Crystal	Symmetry	System	Theory	Result
Zr3NbSe8	R-3m	sheet, 1 layer	rev-vdW-DF2	formation energy -1.1 eV/atom
rhombohedral PdPt2Ca3Sr	R3m	-	r2SCAN	transverse speed of sound in a polycrystal 1.883 km/s; elastic Debye temperature 214.2 K
orthorhombic PbCd3SSeTe2	Fmmm	-	r2SCAN	density 7.119 g/cm³; mean distance to the nearest neighbour 2.916 Å; lattice constant a 8.408 Å; lattice constant b 11.98 Å; lattice constant c 16.87 Å; mean distance from Pb to its 6 nearest neighbours 3.052 Å
MoSSe	R3m	sheet, 2 layers	LDA (VWN)	theoretical smallest direct gap 1.632 eV